crystal; space group; theory; result
ordered ZnS0.25Se0.5Te0.25; I-42m, #121; BEEF-vdW; "elastic tensor component C13 42.37 GPa; elastic tensor component C33 74.78 GPa; elastic tensor component C44 36.39 GPa; polycrystalline Poisson's ratio ν (Hill average) 0.287; polycrystalline longitudinal sound velocity 4.251 km/s; S-wave velocity of the polycrystalline material 2.323 km/s"
Al2S3; C2/m, #12; r2SCAN meta-GGA; volume per atom 18.8 A^3/atom